Task: estimate the PBEsol result for TiVO₄ (I-4m2) (relaxed from the Imm2 structure).
Answer: calculated density 4.128 g cm⁻³, mean nearest-neighbour (NN) spacing 1.908 angstrom, a 3.740 angstrom, cell length c 9.361 angstrom and d_min(V–any atom) 1.900 angstrom

Q: What does r2SCAN give for InGaO₃ (Pm-3m)?
A: The calculated density is 7.051 g cm⁻³, the mean nearest-neighbour (NN) spacing is 2.056 angstrom, the a is 3.797 angstrom and the average Ga-site bond length (6 nearest neighbors) is 1.899 angstrom.

Q: What does PBE give for Cu₂ZnO₃ (Immm)?
A: The calculated density is 6.786 g cm⁻³, the mean nearest-neighbour (NN) spacing is 2.134 angstrom, the a is 3.025 angstrom, the unit-cell parameter b is 4.291 angstrom, the cell length c is 9.067 angstrom and the average Cu-site bond length (6 nearest neighbors) is 2.141 angstrom.

Task: estimate the PBE+D3(BJ) result for Zr₂S₃Se (P3m1).
Answer: calculated density 4.340 g cm⁻³, mean nearest-neighbour (NN) spacing 2.578 angstrom, a 3.668 angstrom, cell length c 11.74 angstrom and average Zr-site bond length (6 nearest neighbors) 2.590 angstrom

Q: What does PBEsol give for Ag3Hg3Sn2 (Pmm2)?
A: The calculated density is 11.43 g cm⁻³, the mean nearest-neighbour (NN) spacing is 2.944 angstrom, the a is 4.641 angstrom, the unit-cell parameter b is 6.373 angstrom, the cell length c is 5.713 angstrom and the average Hg-site bond length (first coordination sphere) is 3.067 angstrom.

Q: What does LDA give for ScBN₂ (R-3m)?
A: The calculated density is 4.312 g cm⁻³, the mean nearest-neighbour (NN) spacing is 1.956 angstrom, the a is 2.863 angstrom, the cell length c is 13.63 angstrom and the average B-site bond length (6 nearest neighbors) is 1.899 angstrom.

Task: estimate the PBEsol result for AuTlO2 (R-3m).
Answer: calculated density 12.71 g cm⁻³, mean nearest-neighbour (NN) spacing 2.371 angstrom, a 3.354 angstrom, cell length c 17.44 angstrom and average Au-site bond length (6 nearest neighbors) 2.535 angstrom

Task: estimate the PBEsol result for Hf₃TiN₄ (R-3m).
Answer: calculated density 12.23 g cm⁻³, mean nearest-neighbour (NN) spacing 2.206 angstrom, a 3.136 angstrom, cell length c 30.58 angstrom and average Hf-site bond length (6 nearest neighbors) 2.229 angstrom

Q: What does PBEsol give for Ag2GaAlO4 (Pc)?
A: The calculated density is 6.022 g cm⁻³, the mean nearest-neighbour (NN) spacing is 1.917 angstrom, the a is 5.501 angstrom, the unit-cell parameter b is 6.982 angstrom, the cell length c is 5.405 angstrom and the conventional unit-cell parameter β is 90.31 degrees.

Task: estimate the PBE result for BiTaSe₄ (C2/c).
Answer: calculated density 5.960 g cm⁻³, mean nearest-neighbour (NN) spacing 2.566 angstrom, a 8.052 angstrom, unit-cell parameter b 18.20 angstrom, cell length c 6.613 angstrom and conventional unit-cell parameter β 125.7 degrees

Task: estimate the PBE result for Pd₂Ni₃ (Immm) (spin-restricted).
Answer: calculated density 10.19 g cm⁻³ and mean nearest-neighbour (NN) spacing 2.503 angstrom

Task: estimate the PBE result for D022 VPd3 (I4/mmm) (remark: not the ground state).
Answer: calculated density 10.48 g cm⁻³, mean nearest-neighbour (NN) spacing 2.737 angstrom, a 3.871 angstrom, cell length c 7.830 angstrom and average Pd-site bond length (12 nearest neighbors) 2.748 angstrom
In the lab, it shows a = 3.847, c = 7.753 Å (D022).